Calculated properties

formula  system  theory  Cl-Si-I bond angle [degrees]  F-Si-H bond angle [degrees]  F-Si-I bond angle [degrees]  H-Si-I bond angle [degrees]
gaseous SiHFClI⁻  doublet, anion of: chlorofluoroiodosilane  ωB97X-D3(BJ)  159  105  95  95